DFT results

At the N12 level, the V$_{\mathrm{Sn}}^{×}$ defect (site 3 of 8) in Sn$_{8}$Ge$_{2}$S$_{9}$Se (P1, no. 1) (relative to the pure elements, supercell of 40 atoms) (remark: doubtful: it includes the strain energy of another functional's geometry) shows a ΔE$_{f}$ of 0.29 eV.